| formula | symmetry | functional | result | observed |
|---|---|---|---|---|
| CsCuGaAt5 | P3 | HSE06 | theoretical energy gap 1.68 eV | - |
| AgAsSe3 | Pbca | r2SCAN+rVV10 | volume 25.4 A^3/atom | - |
| VSI | P21/m | r2SCAN+rVV10 | formation energy -0.98 eV per atom | - |
| SnC | P-3m1 | r2SCAN+rVV10 | formation energy 0.05 eV per atom | - |
| Na2MnO4 | Cmcm | r2SCAN+U | formation energy -1.60 eV per atom | Na2MnO4 (phase not stated): formation enthalpy -1156 kJ/mol, or -1.7116 eV/atom (298 K) |
| Sb2Te2S | R-3m | r2SCAN+rVV10 | formation energy -0.19 eV per atom | - |
| V5Rh3 | P-4m2 | r2SCAN | incompressibility 234 GPa | - |
| SrCu3O3 | P6122 | r2SCAN | volume 14.6 A^3/atom | - |